compound  space group  case  theory  remark  result
TiSi (titanium monosilicide)  Pnma  freestanding 0.76-nm-diameter nanowire oriented along the [100] direction, 20-atom Ti₁₀Si₁₀ repeat unit, axial transport at 300 K, atomic-sphere projection  r2SCAN  magnetic here, unlike the bulk, perhaps spuriously; functionals differ widely on its moments  share of the ballistic conductance (on the undercoordinated atoms) 87.0 %
CoSi (cobalt monosilicide)  P2₁3  freestanding 0.76-nm-thick (111)-oriented thin film, 12-atomic-layer film with inequivalent surfaces, Co termination on top, cleaved 0.71 Å above the next Si plane, at 300 K, current parallel to [101̄], atomic-sphere projection  r2SCAN  magnetic here, unlike the bulk, perhaps spuriously; functionals differ widely on its moments  share of the ballistic conductance (layer 7 from the top, Co) 12.9 %; share of the ballistic conductance (layer 8 from the top, Si) 0.6 %; share of the ballistic conductance (layer 9 from the top, Co) 4.7 %; share of the ballistic conductance (layer 10 from the top, Si) 2.0 %; share of the ballistic conductance (layer 11 from the top, Co) 15.7 %; share of the ballistic conductance (layer 12 from the top, Si) 1.3 %
CuAl2  I4/mcm  free-standing 1.35 nm diameter [110] nanowire, 84 atoms per repeat, as Al56Cu28, 300 K, current along the wire, by projection on atomic spheres  r2SCAN  the k-mesh may miscount a channel  share of the ballistic conductance (on the undercoordinated atoms) 62.0 %
Ir (iridium)  Fm3̄m  freestanding 1.78-nm-thick (111)-oriented thin film, 8-atomic-layer slab, ordered O adsorption on the top side at 7.8 × 10¹⁴ atoms/cm², conduction along [101̄] at 300 K, site-projected within atomic spheres  r2SCAN  -  share of the ballistic conductance (on the adsorbed O) 0.9 %; share of the ballistic conductance (layer 1 from the top) 11.3 %; share of the ballistic conductance (layer 2 from the top) 12.3 %; share of the ballistic conductance (layer 3 from the top) 11.5 %; share of the ballistic conductance (layer 4 from the top) 11.4 %; share of the ballistic conductance (layer 5 from the top) 12.1 %